Calculated properties

the gas-phase dissociation CH2FCH2F⁻ (in loosely held pieces) → CH2FCHF + H⁻, parent molecule: 1,2-difluoroethane
functional: ωB97M-V//ωB97X-D3(BJ)
remark: not checked against measurements; the ion is at best metastable; a dipole-bound anion wouldn't show in this basis
dissociation energy at 0 K: 2.68 eV

the gas-phase dissociation ScCl3⁺ → ScCl2 + Cl⁺
functional: ωB97M-V//ωB97X-D3(BJ)
remark: not checked against measurements
dissociation energy at 0 K: 7.15 eV

gas-phase dissociation GaBr3(SMe2)⁺ → GaBr2(SMe2)⁺ + Br
functional: ωB97M-V//ωB97X-D3(BJ)
remark: not checked against measurements
dissociation energy at 0 K: 0.74 eV

gas-phase dissociation InBr3(py)⁺ → InBr2(py) + Br⁺, py: pyridine
functional: ωB97M-V//ωB97X-D3(BJ)
remark: not checked against measurements
dissociation energy at 0 K: 6.11 eV

the gas-phase dissociation AlCl2(SMe)⁺ → AlCl2 + SMe⁺
functional: ωB97M-V//ωB97X-D3(BJ)
remark: not checked against measurements
dissociation energy at 0 K: 3.70 eV

gas-phase dissociation Mo(EtCp)⁺ (rearranged) → Mo⁺ + EtCp
functional: ωB97M-V//ωB97X-D3(BJ)
remark: not checked against measurements
dissociation energy at 0 K: 3.68 eV

the gas-phase dissociation [(AlI3)2]⁺ (rearranged) → AlI3⁺ + AlI3
functional: ωB97M-V//ωB97X-D3(BJ)
remark: not checked against measurements
dissociation energy at 0 K: 1.94 eV

gas-phase F-loss channel [AlH₂F]⁺ → [AlH₂]⁺ + F
functional: ωB97M-V//ωB97X-D3(BJ)
remark: not checked against measurements
dissociation energy at 0 K: 2.76 eV

gas-phase dissociation Mo(tBu)Cl5⁻ (rearranged) → Mo(tBu)Cl4⁻ + Cl
functional: ωB97M-V//ωB97X-D3(BJ)
remark: not checked against measurements; far from the other functionals; spin-contaminated; lacks the spin-orbit correction
dissociation energy at 0 K: 2.03 eV

gas-phase dissociation Mo(NtBu)Br2⁻ → Mo(NtBu)Br⁻ + Br
functional: ωB97M-V//ωB97X-D3(BJ)
remark: not checked against measurements; a ground state's spin is unsure
dissociation energy at 0 K: 3.85 eV

the gas-phase dissociation SnCl3(StBu)⁺ → SnCl2(StBu) + Cl⁺
functional: ωB97M-V//ωB97X-D3(BJ)
remark: not checked against measurements
dissociation energy at 0 K: 7.50 eV

the gas-phase dissociation Co(EtCp)H⁻ → Co(EtCp)⁻ + H
functional: ωB97M-V//ωB97X-D3(BJ)
remark: not checked against measurements
dissociation energy at 0 K: 3.42 eV

gas-phase dissociation RhH(chd)⁺ (rearranged) → RhH + chd⁺, chd: 1,3-cyclohexadiene
functional: ωB97M-V//ωB97X-D3(BJ)
remark: not checked against measurements
dissociation energy at 0 K: 3.49 eV

gas-phase dissociation Si(iBu)Cl2⁻ → Si(iBu)Cl⁻ + Cl
functional: ωB97M-V//ωB97X-D3(BJ)
remark: not checked against measurements
dissociation energy at 0 K: 4.79 eV

the gas-phase dissociation WCl5(SMe2)⁺ → WCl4(SMe2) + Cl⁺
functional: ωB97M-V//ωB97X-D3(BJ)
remark: not checked against measurements; far from the other functionals
dissociation energy at 0 K: 7.28 eV

unimolecular decomposition SiH₃(OAc)⁻ → OAc + SiH₃⁻ in vacuum
functional: ωB97M-V//ωB97X-D3(BJ)
remark: not checked against measurements; the ion is at best metastable
dissociation energy at 0 K: 2.94 eV

reaction CoF₂Cl⁺(g) → CoFCl(g) + F⁺(g)
functional: ωB97M-V//ωB97X-D3(BJ)
remark: not checked against measurements; a ground state's spin is unsure
dissociation energy at 0 K: 8.39 eV

the gas-phase dissociation MoF4Cl⁻ → MoF3Cl⁻ + F
functional: ωB97M-V//ωB97X-D3(BJ)
remark: not checked against measurements
dissociation energy at 0 K: 4.97 eV

anion fragmentation (MoCl₅(NCO)⁻ → MoCl₅ + NCO⁻, gas phase)
functional: ωB97M-V//ωB97X-D3(BJ)
remark: not checked against measurements; far from the other functionals
dissociation energy at 0 K: 2.87 eV

anion fragmentation (Nb(OH)₂⁻ → Nb(OH) + OH⁻, gas phase)
functional: ωB97M-V//ωB97X-D3(BJ)
remark: not checked against measurements
dissociation energy at 0 K: 4.32 eV

the gas-phase dissociation IrCp(NH3)⁺ → IrCp⁺ + NH3
functional: ωB97M-V//ωB97X-D3(BJ)
remark: not checked against measurements
dissociation energy at 0 K: 2.35 eV

gas-phase dissociation GaCl3(C2H4)⁺ (in loosely held pieces) → GaCl2(C2H4) + Cl⁺
functional: ωB97M-V//ωB97X-D3(BJ)
remark: not checked against measurements; DFT may falsely share the charge between the ion's pieces
dissociation energy at 0 K: 7.21 eV

loss of F⁻ from gaseous SnF₃I⁻ to give SnF₂I
functional: ωB97M-V//ωB97X-D3(BJ)
remark: not checked against measurements
dissociation energy at 0 K: 3.85 eV

gas-phase dissociation Al(OMe)3⁺ (rearranged) → Al(OMe)2⁺ + OCH3
functional: ωB97M-V//ωB97X-D3(BJ)
remark: not checked against measurements
dissociation energy at 0 K: 2.62 eV